{"formula": "first intermediate in the aqueous cleavage of the Ge-N bond of GeF3-NHGe(OH)3 (a cluster model of the oxidised surface of a nitride of Ge) by H3PO4", "case": "3 further explicit waters, etchant at 1 mol/L, associative path; at this point: adduct", "xc": "B3LYP-D4/C-PCM", "Ge-N distance (bond to the leaving group) [Å]": 1.804, "Ge-O distance (new bond) [Å]": 1.942, "angle between the new bond and the bond to the leaving group [degrees]": 88}